{"formula": "Sc2InSe", "sg": "R-3m", "case": "(11-20) surface, 3.6 Å film", "xc": "mBEEF", "work function [eV]": 3.65}
{"formula": "trigonal MgZrSb₂ (101̄0)", "sg": "No. 164", "case": "10.6 Å film", "xc": "r2SCAN+SOC", "work function [eV]": 4.77}
{"formula": "orthorhombic La₃Y₂Au₃ (001)", "sg": "No. 71", "case": "10.9 Å film", "xc": "PBEsol", "work function [eV]": 2.93}
{"formula": "orthorhombic Sr₂Ga₃ (001)", "sg": "No. 63", "case": "10.8 Å film", "xc": "LDA", "work function [eV]": 2.89}
{"formula": "orthorhombic RuIrCo₄ (010)", "sg": "No. 38", "case": "3.9 Å film", "xc": "r²SCAN", "work function [eV]": 4.56}
{"formula": "NiSe2", "sg": "P-3m1", "case": "sheet, 3 layers", "xc": "rVV10", "work function [eV]": 5.26}
{"formula": "tetragonal TiCo₃Al₂ (110)", "sg": "No. 123", "case": "8.2 Å film", "xc": "LDA", "work function [eV]": 4.63}
{"formula": "orthorhombic CoGa₂Al₆ (001)", "sg": "No. 71", "case": "18.7 Å film", "xc": "r²SCAN", "work function [eV]": 4.53}
{"formula": "orthorhombic Y₆CoCu₅ (001)", "sg": "No. 71", "case": "7.2 Å film", "xc": "PBEsol", "work function [eV]": 3.29}
{"formula": "monoclinic VPtSe₃Te", "sg": "No. 6", "case": "sheet, 1 layer", "xc": "r2SCAN+D3(BJ)", "remark": "doubtful", "work function [eV]": 5.27}
{"formula": "trigonal VW₃CN₃ (112̄0)", "sg": "No. 156", "case": "4.3 Å film", "xc": "PBEsol", "work function [eV]": 4.39}
{"formula": "Sc₄InAl", "case": "(11-20) film, about 7 Å thick, with Ga for the outermost Al", "xc": "r²SCAN", "work function [eV]": 3.85}
{"formula": "W₅As₄", "case": "(110) film, about 14 Å thick, with Bi for the outermost As", "xc": "HSE06", "work function [eV]": 3.92}
{"formula": "orthorhombic Co₂NiAgAl₄ (100)", "sg": "No. 65", "case": "12.1 Å film", "xc": "HSE06", "work function [eV]": 3.92}
{"formula": "orthorhombic Pd₄Sn (100)", "sg": "No. 43", "case": "9.6 Å film", "xc": "HISS", "remark": "doubtful: the cells may differ in a second way, such as a distortion that only some of them made, so their differences needn't come from the stated change", "work function [eV]": 4.94}
{"formula": "rhombohedral Ag₆Al (0001)", "sg": "No. 148", "case": "9.3 Å film", "xc": "r²SCAN", "work function [eV]": 4.54}
{"formula": "tetragonal In₂GeSTe₂ (100)", "sg": "No. 107", "case": "8.4 Å film", "xc": "PBEsol", "work function [eV]": 4.41}
{"formula": "tetragonal Pt₂AuZn₃ (110)", "sg": "No. 123", "case": "8.0 Å film", "xc": "HSE06", "work function [eV]": 4.67}
{"formula": "trigonal RhGe₄ (101̄0)", "sg": "No. 152", "case": "14.3 Å film", "xc": "r2SCAN+rVV10", "work function [eV]": 4.58}
{"formula": "LiRuO3", "sg": "P21/m", "case": "(001) surface, 7.1 Å film", "xc": "mBEEF", "work function [eV]": 6.21}
{"formula": "BaPt2Al2", "sg": "I4/mmm", "case": "(101) surface, 8.0 Å film", "xc": "r2SCAN+D3(BJ)+SOC", "work function [eV]": 4.07}
{"formula": "orthorhombic TaAu₅ (010)", "sg": "No. 38", "case": "4.2 Å film", "xc": "HSEsol", "work function [eV]": 4.90}
{"formula": "Hf₂TiSe₆", "case": "sheet", "xc": "PBEsol", "work function [eV]": 5.26}
{"formula": "triclinic LaO₂ (100)", "sg": "No. 2", "case": "8.8 Å film", "xc": "vdW-DF2", "remark": "doubtful", "work function [eV]": 4.99}